DFT results

| compound | space group | theory | formation enthalpy [eV atom⁻¹] |
|---|---|---|---|
| InAl5N6 | R3 | PET-MAD-S 1.6+D3(BJ) (machine-learned potential) | -1.41 |